Simulation summary

At the PBE+D3(BJ) level, V₂SSe₃ (space group P3m1) (at the lattice parameters of W₂SSe₃) shows an electronic DOS in a window of about ±0.2 eV centered on the Fermi energy of 0.388 states/eV per atom, a spin polarisation near the Fermi level of -22.47 % and a max. atomic spin moment ms of 0.872 μ_B.

At the r2SCAN+SOC level, AgLiAsCl (space group Pmmn) (remark: doubtful: the k-mesh, or the interpolation on it, may be too coarse) shows an electronic DOS in a window of about ±0.2 eV centered on the Fermi energy of 0.213 states/eV per atom.

At the vdW-DF-cx level, Al₃AuHf₂ (space group R-3m) (biaxially strained by +2.4% in the (11-20) plane, cell otherwise fixed) shows an electronic DOS in a window of about ±0.2 eV centered on the Fermi energy of 0.722 states/eV per atom, a strain energy per atom of 19.81 meV per atom and a mean in-plane stress σ∥ (positive = tensile) of 7.178 GPa.

At the DFT (PBEsol) level, SnTiS₂Se₂ (space group C2/m) (under uniaxial strain of +2% in the [010] direction) shows an electronic DOS in a window of about ±0.2 eV centered on the Fermi energy of 0.281 states/eV per atom.

At the DFT (PBE) level, AlCu₂Rh (space group P4/mmm) shows an electronic DOS in a window of about ±0.2 eV centered on the Fermi energy of 0.252 states/eV per atom and an average Fermi velocity of 6.276 10⁵ m/s.

According to DFT (PBE), Ga₄Te (space group P-42₁c) has an electronic DOS in a window of about ±0.2 eV centered on the Fermi energy of 0.440 states/eV per atom.

According to DFT-LDA, TaTi₂N₃ (space group Immm) has an electronic DOS in a window of about ±0.2 eV centered on the Fermi energy of 0.410 states/eV per atom.

At the PBE+D3(BJ) level, B1 cadmium(II) selenide (remark: doubtful) shows an electronic DOS in a window of about ±0.2 eV centered on the Fermi energy of 0.175 states/eV per atom.

At the DFT (PBEsol) level, Nb₂TiHfSi₄ (space group Pm) (biaxially strained by +1.5% in the (100) plane, cell otherwise fixed) shows an electronic DOS in a window of about ±0.2 eV centered on the Fermi energy of 0.513 states/eV per atom, a strain energy per atom of 8.084 meV per atom and a mean in-plane stress σ∥ (positive = tensile) of 5.710 GPa.

According to PW91, Ti3VSi4 (space group Pmmm) (-2.4% uniaxial strain along [100]) has an electronic DOS in a window of about ±0.2 eV centered on the Fermi energy of 0.593 states/eV per atom.

At the DFT (PBE) level, WVZr (space group Imma) (biaxially strained by -1.5% in the (001) plane, cell otherwise fixed) shows an electronic DOS in a window of about ±0.2 eV centered on the Fermi energy of 1.129 states/eV per atom, a strain energy per atom of 10.47 meV per atom and a mean in-plane stress σ∥ (positive = tensile) of -6.379 GPa.

According to DFT (PBEsol), Pd5CaSe (space group P4/mmm) has an electronic DOS in a window of about ±0.2 eV centered on the Fermi energy of 0.367 states/eV per atom, a Hill shear modulus of 44.15 GPa, a VRH Young's modulus of 119.0 GPa, a second-order elastic constant C11 of 177.8 GPa, a second-order elastic constant C12 of 119.2 GPa and a second-order elastic constant C13 of 97.75 GPa.

At the LAK level, MnTiSr₂O₆ (space group P4/mmm) (under uniaxial strain of +1% in the [100] direction) (remark: not the ground state; doubtful) shows an electronic DOS in a window of about ±0.2 eV centered on the Fermi energy of 0.025 states/eV per atom and a spin polarisation near the Fermi level of -31.10 %.

According to rev-vdW-DF2, MoAlGeN (space group P-6m2) (under 1.5 GPa) has an electronic DOS in a window of about ±0.2 eV centered on the Fermi energy of 0.504 states/eV per atom.

According to TPSS, Ru₄NbTaTi₂ (space group P4/mmm) (remark: doubtful) has an electronic DOS in a window of about ±0.2 eV centered on the Fermi energy of 0.793 states/eV per atom.

At the rVV10 level, ZnCuO₂ (space group Pmma) shows an electronic DOS in a window of about ±0.2 eV centered on the Fermi energy of 0.365 states/eV per atom.

According to DFT-LDA, VWS₂Se₂ (space group P-6m2) (at the lattice parameters of WMoS₂Se₂) (remark: doubtful: the smearing may have much effect on the result) has an electronic DOS in a window of about ±0.2 eV centered on the Fermi energy of 0.523 states/eV per atom and a max. atomic spin moment ms of 0.000 μ_B.

At the PW91 level, Ni₂Pd₂SiGe₃ (space group Pm) ((001) plane strained biaxially by +1%) shows an electronic DOS in a window of about ±0.2 eV centered on the Fermi energy of 0.334 states/eV per atom, a strain energy per atom of 1.462 meV per atom and a mean in-plane stress σ∥ (positive = tensile) of 1.559 GPa.

According to rSCAN, Li2Ag4ZnPb (space group R-3m) (-3.6% biaxial strain in the (0001) plane, other dimensions held) has an electronic DOS in a window of about ±0.2 eV centered on the Fermi energy of 0.261 states/eV per atom.

According to LAK, HfV2C2Si (space group P3m1) has an electronic DOS in a window of about ±0.2 eV centered on the Fermi energy of 0.547 states/eV per atom.

At the DFT-LDA level, TaSi₃C₂Ge₂ (space group P3m1) shows an electronic DOS in a window of about ±0.2 eV centered on the Fermi energy of 0.371 states/eV per atom.

At the LAK level, Sn₂CuAu (space group P-3m1) (under uniaxial strain of -1.5% in the [0001] direction) shows an electronic DOS in a window of about ±0.2 eV centered on the Fermi energy of 0.285 states/eV per atom and an average Fermi velocity of 12.27 10⁵ m/s.

At the DFT (PBE) level, 1T-vanadium(IV) sulfide (space group P-3m1) shows an electronic DOS in a window of about ±0.2 eV centered on the Fermi energy of 0.475 states/eV per atom, an average Fermi velocity of 3.222 10⁵ m/s, a spin polarisation near the Fermi level of 1.65 % and a max. atomic spin moment ms of 0.835 μ_B.

According to DFT-LDA, TiSnO₂ (space group R-3m) (remark: doubtful) has an electronic DOS in a window of about ±0.2 eV centered on the Fermi energy of 0.496 states/eV per atom.